r²SCAN, harmonic gives H7 La1 Ni1 (P63/mmc) a lowest zone-centre optical mode frequency calculated with r2SCAN (negative if imaginary) of 70 1/cm, a highest q = 0 phonon frequency from the analytic part of the r2SCAN dynamical matrix of 1927 1/cm, a lowest phonon frequency at cell-doubling wave vectors from r2SCAN (negative values denote imaginary modes) of 44 1/cm, a phonon ω_min (r2SCAN, negative if imaginary, else 0) of 0 1/cm, a r²SCAN maximum phonon frequency ω_max of 1974 1/cm and a mean phonon wavenumber at the r²SCAN level of 856 1/cm.
r²SCAN+rVV10, harmonic predicts that Au1 Rb1 Se1 (Cmcm) (element: Rb) has a lowest zone-centre optical mode frequency calculated with r2SCAN (negative if imaginary) of 19 1/cm, a highest q = 0 phonon frequency from the analytic part of the r2SCAN dynamical matrix of 235 1/cm, a lowest phonon frequency at cell-doubling wave vectors from r2SCAN (negative values denote imaginary modes) of -4 1/cm and a r²SCAN maximum phonon frequency ω_max of 243 1/cm.
r²SCAN, harmonic predicts that TaBO4 (I41/amd) has a lowest zone-centre optical mode frequency calculated with r2SCAN (negative if imaginary) of 162 1/cm, a highest q = 0 phonon frequency from the analytic part of the r2SCAN dynamical matrix of 1004 1/cm, a lowest phonon frequency at cell-doubling wave vectors from r2SCAN (negative values denote imaginary modes) of 100 1/cm, a phonon ω_min (r2SCAN, negative if imaginary, else 0) of 0 1/cm, a r²SCAN maximum phonon frequency ω_max of 1165 1/cm and a mean phonon wavenumber at the r²SCAN level of 545 1/cm.
r²SCAN+D3, harmonic gives H6 Mg1 O6 Si1 (R3) a lowest zone-centre optical mode frequency calculated with r2SCAN (negative if imaginary) of 120 1/cm, a highest q = 0 phonon frequency from the analytic part of the r2SCAN dynamical matrix of 3611 1/cm, a lowest phonon frequency at cell-doubling wave vectors from r2SCAN (negative values denote imaginary modes) of 87 1/cm, a phonon ω_min (r2SCAN, negative if imaginary, else 0) of 0 1/cm, a r²SCAN maximum phonon frequency ω_max of 3630 1/cm and a mean phonon wavenumber at the r²SCAN level of 1007 1/cm.
r²SCAN, harmonic gives Ba1 Na1 Sb1 (P-62m) a lowest zone-centre optical mode frequency calculated with r2SCAN (negative if imaginary) of 65 1/cm, a highest q = 0 phonon frequency from the analytic part of the r2SCAN dynamical matrix of 174 1/cm, a lowest phonon frequency at cell-doubling wave vectors from r2SCAN (negative values denote imaginary modes) of 35 1/cm, a phonon ω_min (r2SCAN, negative if imaginary, else 0) of 0 1/cm, a r²SCAN maximum phonon frequency ω_max of 177 1/cm and a mean phonon wavenumber at the r²SCAN level of 101 1/cm.
r²SCAN, harmonic gives Mg1 N3 Sr1 V1 (P21) a lowest zone-centre optical mode frequency calculated with r2SCAN (negative if imaginary) of 109 1/cm, a highest q = 0 phonon frequency from the analytic part of the r2SCAN dynamical matrix of 878 1/cm, a lowest phonon frequency at cell-doubling wave vectors from r2SCAN (negative values denote imaginary modes) of 23 1/cm, a phonon ω_min (r2SCAN, negative if imaginary, else 0) of 0 1/cm, a r²SCAN maximum phonon frequency ω_max of 911 1/cm and a mean phonon wavenumber at the r²SCAN level of 388 1/cm.
r²SCAN+rVV10, harmonic predicts that Cl5 Cs3 Li2 (P-4m2) has a lowest zone-centre optical mode frequency calculated with r2SCAN (negative if imaginary) of 18 1/cm, a highest q = 0 phonon frequency from the analytic part of the r2SCAN dynamical matrix of 404 1/cm, a lowest phonon frequency at cell-doubling wave vectors from r2SCAN (negative values denote imaginary modes) of 9 1/cm, a phonon ω_min (r2SCAN, negative if imaginary, else 0) of 0 1/cm, a r²SCAN maximum phonon frequency ω_max of 419 1/cm and a mean phonon wavenumber at the r²SCAN level of 146 1/cm.
r²SCAN+rVV10, harmonic predicts that B1 K1 O1 S1 (Ima2) has a lowest zone-centre optical mode frequency calculated with r2SCAN (negative if imaginary) of 20 1/cm, a highest q = 0 phonon frequency from the analytic part of the r2SCAN dynamical matrix of 1206 1/cm, a lowest phonon frequency at cell-doubling wave vectors from r2SCAN (negative values denote imaginary modes) of -52 1/cm, a phonon ω_min (r2SCAN, negative if imaginary, else 0) of -52 1/cm and a r²SCAN maximum phonon frequency ω_max of 1307 1/cm.
r²SCAN+rVV10, harmonic predicts that F1 Fr1 I1 (I4/mmm) has a lowest zone-centre optical mode frequency calculated with r2SCAN (negative if imaginary) of 22 1/cm, a highest q = 0 phonon frequency from the analytic part of the r2SCAN dynamical matrix of 232 1/cm, a lowest phonon frequency at cell-doubling wave vectors from r2SCAN (negative values denote imaginary modes) of 10 1/cm, a phonon ω_min (r2SCAN, negative if imaginary, else 0) of 0 1/cm, a r²SCAN maximum phonon frequency ω_max of 273 1/cm and a mean phonon wavenumber at the r²SCAN level of 95 1/cm.
r²SCAN+rVV10, harmonic gives thorium oxyfluoride (I41/amd) a lowest zone-centre optical mode frequency calculated with r2SCAN (negative if imaginary) of 44 1/cm, a highest q = 0 phonon frequency from the analytic part of the r2SCAN dynamical matrix of 594 1/cm, a lowest phonon frequency at cell-doubling wave vectors from r2SCAN (negative values denote imaginary modes) of 22 1/cm, a phonon ω_min (r2SCAN, negative if imaginary, else 0) of 0 1/cm, a r²SCAN maximum phonon frequency ω_max of 594 1/cm and a mean phonon wavenumber at the r²SCAN level of 273 1/cm.
r²SCAN, harmonic predicts that double perovskite Ba2YSbO6 (Fm-3m) has a lowest zone-centre optical mode frequency calculated with r2SCAN (negative if imaginary) of 26 1/cm, a highest q = 0 phonon frequency from the analytic part of the r2SCAN dynamical matrix of 760 1/cm, a lowest phonon frequency at cell-doubling wave vectors from r2SCAN (negative values denote imaginary modes) of 80 1/cm, a phonon ω_min (r2SCAN, negative if imaginary, else 0) of 0 1/cm, a r²SCAN maximum phonon frequency ω_max of 760 1/cm and a mean phonon wavenumber at the r²SCAN level of 296 1/cm.
r²SCAN, harmonic predicts that rubidium tetrafluoroborate (R3m) has a lowest zone-centre optical mode frequency calculated with r2SCAN (negative if imaginary) of 59 1/cm, a highest q = 0 phonon frequency from the analytic part of the r2SCAN dynamical matrix of 1063 1/cm, a lowest phonon frequency at cell-doubling wave vectors from r2SCAN (negative values denote imaginary modes) of 8 1/cm, a phonon ω_min (r2SCAN, negative if imaginary, else 0) of 0 1/cm, a r²SCAN maximum phonon frequency ω_max of 1148 1/cm and a mean phonon wavenumber at the r²SCAN level of 384 1/cm.